Calculated properties

| compound | case | method | remark | result |
|---|---|---|---|---|
| Si(100)-(2×1) surface with every surface dimer terminated by one Cl per atom | etch step (*Ge)2SiCl2 + HCl(g) → (*Ge)SiCl3 + *GeH (HCl breaking the Si-Ge back bond; once the site has reacted with 1 Cl2; Ge in place of two of the site's Si neighbours), 1.18 nm² surface cell | r²SCAN+rVV10 | includes the strain of a crowded layer | length of the newly formed Si-Cl bond in the product 2.06 Å; length of the newly formed Ge-H bond in the product 1.55 Å |
| Si0.5Ge0.5(100)-(2×1), with one Cl on each dimer atom | etch step (*GeCl)(*Si)2SiCl + HCl(g) → (*Si)2SiCl2 + *GeHCl (HCl breaking the Si-Ge dimer bond), at the Si that starts bonded to Cl at 2.05, Si at 2.34, Si at 2.36 and Ge at 2.47 Å, whose 2.47 Å bond breaks, 1.22 nm² cell | r²SCAN+rVV10 | one random arrangement of the alloy | length of the newly formed Si–Cl bond in the product 2.05 Å; length of the newly formed Ge–H bond in the product 1.57 Å |